First-principles data

Task: estimate the r2SCAN meta-GGA result for the cerium nickel telluride CeNi₃Te₆ (space group R-3).
Answer: net magnetization 0.00 μB/atom